Formula & Space group & Case & Method & Elastic strain energy [meV/atom] & Average in-plane stress (σ$_{xx}$ + σ$_{yy}$)/2 (tensile > 0) [GPa] \\
\hline
ordered In$_{0.5}$Ga$_{0.5}$P & P3m1 & -1.5% biaxial strain parallel to (0001) & MACE-MPA-0+D3(BJ) (machine-learned potential) & 5.001 & -2.357 \\